Crystal	Case	Functional	Remark	Adsorption energy (negative if bound) [eV]
iPrOH adsorbed on β-Si3N4(0001) with 6.0 OH and 6.0 NH per nm²	coverage 0.67 per nm², intact	rev-vdW-DF2//r2SCAN+rVV10	not checked against measurements; the surface is metastable, as it has a lower form	-0.79
AlMe2Cl adsorbed on hydroxylated monoclinic HfO2(-111), with 2.3 terminal OH and 2.3 bridging OH per nm²	coverage 0.76 per nm², intact	RPA+rSE@PBEsol//r2SCAN+rVV10	not checked against measurements; counts from the monomer, though the vapour can be largely dimers	-2.33